Calculated properties

PBE0-D3(BJ)/SMD//B3LYP-D4 run on Si(OSiH3)(OH)2-OH + HF2⁻ + NH4⁺ reaction (aqueous, Si-O cleavage, SiO2 cluster model), 3 more waters included explicitly, 1 mol dm⁻³ etchant with its components already associated, proceeds associatively (remark: this method missed its lab check; the vibrations don't confirm a saddle) finished: Gibbs free energy of the second transition state (H transfer) relative to the separated reactants at 25 °C = 37.0 kJ mol⁻¹
ωB97M-V/SMD//B3LYP-D4 run on H3PO4-mediated water attack that cleaves the Si–O bond of Si(CH3)F2-OSiH3 (a molecular model of a low-κ organosilicate) in aqueous solution, 3 extra explicit H2O, [etchant] = 1 M, associative pathway (remark: this method missed its lab check; in ωB97M-V/SMD it lies below a neighboring minimum, so is no barrier from that side) finished: Gibbs free energy of the second transition state (H transfer) relative to the separated reactants at 25 °C = 60.2 kJ mol⁻¹
ωB97M-V/C-PCM//B3LYP-D4 run on F⁻-induced scission of the Si-Br bond of the halogen-etched Si model cluster Si(SiH3)3-Br in water, 3 extra explicit H2O, [etchant] = 1 M, associative pathway (remark: this method missed its lab check; no saddle was found, so a constrained structure stands in for it) finished: G(TS2) − G(separated reactants) for the Si–Br bond-breaking step at 25 °C = -48.2 kJ mol⁻¹
ωB97M-V/SMD//B3LYP-D4 run on oxidation of the Si–C bond in Si(OSiH3)2(OH)-CH3 (a cluster model of a low-k organosilicate dielectric) by aqueous H2SO5, 3 extra waters included explicitly, relative to the preassociated etchant at 1 M, multistep oxidation path (remark: this method missed its lab check; probably too high, as this functional overestimates saddles with a long O-O bond) finished: Gibbs energy of the second transition state relative to the separated reactants (C-O forms, Si-C breaks, O-O breaks and 2 H transfers, 25 °C) = 173.6 kJ/mol